Calculated properties

Q: What does HSE06 ΔSCF on r2SCAN+rVV10 geometries give for a W atom (in F5W; bonded to 5 F, and to 2 O of the surface) of reacted WF6 (split into F5W (on O and Zr) and F (on Zr)) on bare monoclinic ZrO2(-111) (coverage 0.75 per nm²) (remark: its lab check passed, but had no case like this; its calibration, in a metal, may not carry over; other products may be lower; less sure, as electrons probably drifted into a level that the hole pulls down; functionals disagree widely; less sure for a transition metal in a compound)?
A: The tungsten 4f7/2 ionisation energy referred to the adsorbate-free surface's vacuum level after calibration against a single measured line is 42.76 eV.

Q: What does r2SCAN+rVV10 give for wurtzite-structure AlN containing 8.33 at.% beryllium and 8.33 at.% titanium relative to total cations (0 GPa, Al$_{40}$Be$_{4}$Ti$_{4}$N$_{48}$ quasirandom supercell, single configuration, one polar domain)?
A: The clamped-ion term e33^(0) is -0.52 C m⁻², the internal-strain part of the piezoelectric stress constant e33 is 2.28 C m⁻² and the clamped-ion elastic stiffness constant c33 is 452 GPa.

Q: What does LAK on r2SCAN geometries give for an O atom (bonded to 1 In, 1 Ga and 2 Zn; 3.64 Å from the defect) at an O vacancy holding two H (charge 0; as two H on metals; the missing O was bonded to 2 In, 1 Ga and 1 Zn; nearest metals Zn at 2.0 Å, Ga at 2.4 Å, In at 2.5 Å, In at 2.5 Å and Ga at 3.3 Å) in amorphous InGaZnO4 of low density (4.75 g/cm³) (remark: such values missed their lab check; a learned potential made the glass)?
A: The C_Q (e²qQ/h) of ¹⁷O is -2.81 MHz.

Q: What does DFT (r2SCAN) give for the F_O defect in a-In-Ga-Zn-O with a cation ratio of In:Ga:Zn = 3:1:1 (3-fold O site, pre-defect bonds to In of 2.03/2.06/2.09 Å) (remark: a learned potential made the glass; not checked against measurements; one site in one model)?
A: The reaction energy E$_{r}$ for occupying the vacant O site from ½F$_{2}$ (charge state going from 0 to +1, electron chemical potential at the CBM, negative if downhill) is -4.99 eV and the reaction energy E$_{r}$ for occupying the vacant O site from ½F$_{2}$ (charge state going from +2 to +1, electron chemical potential at the CBM, negative if downhill) is -4.48 eV.

Q: What does rev-vdW-DF2//r2SCAN+rVV10 give for bare InP(110) following hydrogen adsorption, 16.3 × 10¹⁴ cm⁻² H added (periodic surface cell, 1.47 nm² in area) (remark: a rebuilt layer, which a real surface needn't reach; r2SCAN+rVV10 missed its lab check on level shifts)?
A: The change in vacuum level on surface modification, aligned to the potential in the slab interior is -1.08 eV.

Q: What does DFT (r2SCAN) give for interstitial H in TiAl3 (I4/mmm) (another low site, H next to 3 Al and 2 Ti, 1.72 Å from the nearest ideal Al site)?
A: The shortest H-Al interatomic distance is 1.86 Å and the shortest H-Ti interatomic distance is 1.93 Å.

Q: What does transition-state theory on r2SCAN+rVV10 give for Mo(CO)6 adsorbed on a full inhibitor layer of pyridine (bound by pyridine → C5H4N* + ½ H2; 4.7 per nm²) on bare W(110) surface (in-plane cell area 1.48 nm², pressure of the gas 10 Pa) (remark: not checked against measurements; with estimated vibrations)?
A: The log10(equilibrium coverage) of the molecularly adsorbed species at 250 °C, as a fraction of sites and with reactions neglected is -9.1.

Q: What does r2SCAN-D4//ωB97X-D3(BJ) give for the gas-phase dissociative ionization e⁻ + ZrCpF → ZrF + Cp⁺ + 2 e⁻ (remark: not checked against measurements; a ground state's spin is unsure)?
A: The 0 K thermochemical threshold energy is 12.86 eV.

Q: What does ωB97M-V/SMD//B3LYP-D4 with no outer waters give for the aqueous conversion of C2H5O7P2³⁻ (singlet, closed by a hydrogen bond from an acidic OH to another of its oxygens, protonated at alcohol O and phosphoryl O) to C2H5O7P2³⁻ (singlet, protonated at alcohol O and phosphoryl O) (ligand, in any protonation state: 1-hydroxyethane-1,1-diphosphonate) (remark: not checked against measurements)?
A: The standard free energy change ΔG° at 25 °C is 18.5 kJ mol⁻¹.

Task: estimate the r2SCAN ΔSCF result for N on O's site in α-Al2O3 (R-3c) (charge +3, atom: N with 2 O at 1.49 to 1.51 Å and 3 Al at 2.09 to 2.27 Å, part of the defect) (remark: such values missed their lab check).
Answer: N 1s BE shift referenced to the nitrogen-on-oxygen defect with charge -1 8.89 eV, N 1s BE shift due to initial-state effects, relative to the N-on-O defect at q = -1 9.15 eV and core-hole screening contribution to the N 1s binding-energy shift with respect to substitutional N_O with charge -1 -0.26 eV

Q: What does rev-vdW-DF2 give for the surface reaction Hacac(ads) → acac(ads) + H(ads) on Ir(111) (Hacac: acetylacetone (enol), acac: acetylacetonate)?
A: The oxygen-hydrogen distance in the activated complex (bond being broken) is 1.39 Å, the magnitude of the imaginary vibrational wavenumber at the saddle point, slab kept rigid is 1110 cm-1, the net Bader charge of the adsorbate at the transition state is -0.38 e and the E$_{ZPE}$(TS) − E$_{ZPE}$(IS) is -0.18 eV.

Task: estimate the r2SCAN-D4/SMD//B3LYP-D4 result for the aqueous cleavage of the Ge-O bond of Ge(OH)F2-OGe(OH)3 (a cluster model of GeO2) by H3PO4 (3 further explicit waters, etchant at 1 mol/L, associative path) (remark: this method missed its lab check).
Answer: Gibbs energy of the third reaction intermediate (adduct) minus the summed Gibbs energies of the individual reactants at 25 °C -17.6 kJ mol⁻¹, ΔG$_{IM4}$ relative to the sum of the isolated reactants (adduct, T = 25 °C) -10.2 kJ mol⁻¹, relative free energy ΔG of the Ge–O bond-breaking transition state TS5 at 25 °C (separated reactants taken as zero) -5.5 kJ mol⁻¹ and relative free energy of the product complex (PC) at 25 °C, with the sum of the isolated reactants set to zero -13.1 kJ mol⁻¹

Q: What does DFT (LDA) give for polar orthorhombic ZrO$_{2}$ (S.G. 29, Pca21), 1.56% O site vacancies, uncompensated (stress-free Zr$_{32}$O$_{63}$ cell, monodomain, 1 = long axis, 3 = polarization direction with fluorite as the nonpolar reference) (remark: not checked against measurements)?
A: The piezoelectric charge coefficient (d33) is -4.6 pm/V, the piezoelectric charge coefficient (d31) is -0.2 pm/V, the piezoelectric charge coefficient (d32) is -2.8 pm/V, the piezoelectric charge coefficient (d15) is -1.8 pm/V, the piezoelectric charge coefficient (d24) is 8.8 pm/V and the effective thin-film piezoelectric constant d33,f, clamped in plane, along c is -5.67 pm/V.

Task: estimate the scalar-relativistic LDA result for a free pair of neutral boron and silver atoms (lowest-energy electronic solution found, vs. two non-interacting atoms) (remark: not checked against measurements).
Answer: interaction energy at a separation of 0.125 Å 10709.2 eV, interaction energy at a separation of 0.15 Å 7775.0 eV, interaction energy at a separation of 0.2 Å 4598.5 eV, interaction energy at a separation of 0.25 Å 2918.2 eV, interaction energy at a separation of 0.3 Å 1917.1 eV and interaction energy at a separation of 0.35 Å 1303.9 eV

Task: estimate the rev-vdW-DF2 result for atomic I on Cu(111) (remark: this method missed its lab check).
Answer: adsorption energy, with more negative values meaning stronger binding -2.85 eV and E$_{f}$ (vs. HI(g), H$_{2}$(g)) -1.72 eV

Task: estimate the DFT (r2SCAN) result for a vacancy of Si next to interstitial O in diamond cubic Si (Fd-3m) (net spin 0 μB at charge 0 and 1 μB at charge -1) (remark: such energies were too low in their lab check).
Answer: vertical photoionization energy for electron emission from charge state -1 0.26 eV, vertical photoluminescence energy for hole capture at charge -1 0.52 eV and vertical absorption energy for exciting a valence band electron to the defect at charge 0 0.73 eV

Task: estimate the hybrid DFT (HSE06) result for the C$_{\mathrm{N}}$–Va$_{\mathrm{N}}$ center in cubic BN (ground-state configuration in each charge state) (remark: not checked against measurements).
Answer: minimum principal component of the elastic dipole tensor for q = 0 (positive = expansive) 0.1 eV, middle principal value of the elastic dipole tensor P$_{ij}$ at q = 0 (positive = expands the crystal) 1.3 eV and largest principal value of the elastic dipole tensor in charge state 0 (positive for lattice expansion) 4.6 eV

Q: What does r2SCAN on r2SCAN+rVV10 geometries give for Al in place of Hf paired with a vacancy of O at the 180° domain wall on (100) in polar orthorhombic (Pca21) Hf0.5Zr0.5O2 (with the tetragonal pattern reversed and the polar layers in register, cations ordered in planes that alternate along c, charge +1, defect at (0, 0, 0) and (-0.25, -0.25, 0.25) of the non-polar parent's cell, 3-fold O site, one defect per 51 Å² of wall) (remark: not checked against measurements; the wall slides freely from some places; uncorrected for its images' field, which can attract the wall)?
A: The defect-to-DW binding energy (positive means attraction) is 0.701 eV.

Task: estimate the hybrid DFT (HSE06) result for Fe migration by the interstitial mechanism in HfO2 (Pca21) (path: the lowest for long-range travel along one line, charge +3) (remark: a change of spin could lower the barrier; a rival form or path lies close; the supercell may bias an open shell's anisotropy; not checked against measurements).
Answer: minimum eigenvalue of ΔP$_{ij}$ = P$_{ij}$(saddle) − ⟨P$_{ij}$(ground state)⟩, averaged over orientations, P being the elastic dipole tensor (positive for expansion) -15.5 eV, middle eigenvalue of ΔP = P$_{saddle}$ − ⟨P$_{ground}$ state⟩, with ⟨ ⟩ the average over orientations (positive for lattice expansion) -5.9 eV and max. principal value of the migration dipole tensor, transition state minus orientational average of the ground state (> 0 for expansion) 11.3 eV

Task: estimate the transition-state theory on rev-vdW-DF2//r2SCAN+rVV10 result for the reaction [C6H5N]H* + AlEt3 → [C6H5N]AlEt2* + C2H6 (AlEt3 = triethylaluminium) at a full inhibitor layer of aniline (bound by aniline → C6H6N* + ½ H2; 2.6 per nm²) on bare Mo(110) (1.54 nm² cell, gas at 10 Pa) (remark: not checked against measurements; with estimated vibrations).
Answer: activation energy of the reaction from the adsorbed state, from the local Arrhenius slope at 250 °C 1.11 eV, log10(k/s⁻¹) from the adsorbed state at 250 °C 2.4, log10 of the reverse rate constant in s⁻¹ at 250 °C -1.6, E$_{A}$ (Arrhenius) for volatile product desorption at 250 °C 0.30 eV, log10(k$_{des}$/s⁻¹) of the gaseous product at 250 °C 12.4 and log10 of the reaction probability at 250 °C -8.2

Q: What does PBEsol ΔSCF on r2SCAN+rVV10 geometries give for a C atom (in a molecule with no bond to the surface; bonded to H, C and N; one of 2 alike) of intact adsorbed imidazole on silanol-terminated SiO$_{2}$ (α-cristobalite, (101) face) with 4.9 single ≡Si–OH sites per nm² (adsorbed at an areal density of 0.61/nm²) (remark: its lab check passed, but had no case like this)?
A: The carbon 1s ionisation energy referred to the adsorbate-free surface's vacuum level after calibration against a single measured line is 290.83 eV.

Q: What does rev-vdW-DF2 with HSE06 band edges give for Cu$_{\mathrm{Li}}$ in ferroelectric LiNbO$_{3}$ (chemical potentials referenced to the elemental phases) (remark: not checked against measurements)?
A: The defect formation energy at mid-gap is 3.33 eV and the stable charge state q at midgap E$_{F}$ is 1 e.

Task: estimate the LDA on r2SCAN geometries result for the coherent twin interface on the (111) plane in GaP (F-43m, no. 216) (rotation twin, 3% compression along the plane normal, enthalpy at that constant normal stress).
Answer: electron potential-energy step across the fault, towards the cation face -0.012 eV

Task: estimate the optB88-vdW//rev-vdW-DF2 result for CH2CHCCH adsorbed on Si-terminated IrSi(011) (axes b < a < c) (remark: the same calculation in rev-vdW-DF2 missed its lab check).
Answer: adsorption energy, with more negative values meaning stronger binding -2.54 eV and E$_{f}$ (vs. CH$_{4}$(g), H$_{2}$(g)) 4.26 eV

Q: What does scalar-relativistic r2SCAN give for an isolated pair of neutral Kr and Hg atoms (lowest electronic state found, relative to the separate atoms) (remark: not checked against measurements)?
A: The interaction energy at a separation of 1.4 Å is 48.61 eV, the interaction energy at a separation of 1.5 Å is 33.45 eV, the interaction energy at a separation of 1.6 Å is 23.26 eV, the interaction energy at a separation of 1.8 Å is 11.60 eV, the interaction energy at a separation of 2 Å is 6.011 eV and the interaction energy at a separation of 2.2 Å is 3.195 eV.

Task: estimate the DFT (r2SCAN) result for Nb4AlC3 (P63/mmc) (r2SCAN structure).
Answer: areal ballistic conductance for transport normal to the (0001) plane 0.240 ×10¹⁵ S/m², areal ballistic conductance for transport normal to the (10-10) plane 0.371 ×10¹⁵ S/m², areal ballistic conductance for transport normal to the (11-20) plane 0.376 ×10¹⁵ S/m² and areal ballistic conductance for transport normal to the (10-11) plane 0.370 ×10¹⁵ S/m²

Q: What does CCSD(T)//ωB97X-D3(BJ) give for the gas-phase dissociative ionization e⁻ + P(vinyl)2 → P(vinyl)⁺ (rearranged) + C2H3 + 2 e⁻ (remark: not checked against measurements)?
A: The 0 K thermochemical threshold energy is 11.96 eV.

Q: What does DFT (PBEsol) give for the band of the bend of OH bonded to three La (the highest in wavenumber of 6 such; one mode per cell) on hydroxylated (0001) surface of hexagonal La$_{2}$O$_{3}$ with 10.0 OH groups per square nanometer (computational cell 1.2 nm² in area) (remark: not checked against measurements; one of several forms of this termination; rough, from few k-points)?
A: The per-cell infrared absorption intensity summed over x and y in the surface plane is 69 km/mol.

Task: estimate the r2SCAN+rVV10 result for an inhibitor layer of butylsilane (bound by SiH3(nBu) → SiC4H10* + H2) on bare Ru(0001) surface (1.57 nm² of surface per supercell) (remark: this method missed its lab check on layers' densities and losses; some protons have moved).
Answer: ΔE$_{rxn}$ per added molecule, 0 → 0.6 nm⁻² -2.83 eV, ΔE$_{rxn}$ per added molecule, 0.6 → 1.3 nm⁻² -2.86 eV, ΔE$_{rxn}$ per added molecule, 1.3 → 1.9 nm⁻² -2.89 eV, ΔE$_{rxn}$ per added molecule, 1.9 → 2.5 nm⁻² -2.83 eV, ΔE$_{rxn}$ per added molecule, 2.5 → 4.4 nm⁻² -2.35 eV and ΔE$_{rxn}$ per added molecule, 4.4 → 5.1 nm⁻² -2.33 eV

Task: estimate the scalar-relativistic MP2 result for a free pair of neutral technetium and lead atoms (most stable electronic state found within the spin-unrestricted approach) (remark: unlike r2SCAN's).
Answer: N$_{α}$ − N$_{β}$ at R = 1.6 Å 1

Task: estimate the PBEsol on r2SCAN geometries result for Al on N's site in Nb4N3 (I4/mmm) (the lowest of the inequivalent sites, rich limits set by the pure elements or spontaneous vacancies, ignoring other compounds) (remark: not checked against measurements).
Answer: defect formation energy of dissolved Al, Nb-rich chemical potentials, bulk Al reference 4.87 eV and defect formation energy of dissolved Al, N-rich chemical potentials, bulk Al reference 7.58 eV

Q: What does CCSD(T)//PBE0-D3(BJ) give for the gas-phase reaction SiH3(NSi2H6) + HF → SiH2F(NSi2H6) + H2 (NSi2H6: disilylamido) (remark: not checked against measurements; the barrier from the reactants' complex may be much higher)?
A: The H$_{TS}$ − ΣH(separated reactants) at 298 K, one step is 116.8 kJ mol⁻¹.